HSE06 gives ZnCu2GeTe4 (Aem2) (remark: doubtful: it includes the strain energy of another functional's geometry) a formation energy from the elements of -0.24 eV/atom. LDA predicts that Re2MoWTe8 (Imm2) (remark: doubtful: it includes the strain energy of another functional's geometry) has a formation energy from the elements of 0.13 eV/atom. PBEsol gives AlAu3 (I4/mcm) a formation energy from the elements of -0.24 eV/atom. PET-OMAD-S+D3(BJ) (machine-learned potential) gives GaAlS2 (P-6m2) a formation energy from the elements of -0.82 eV/atom.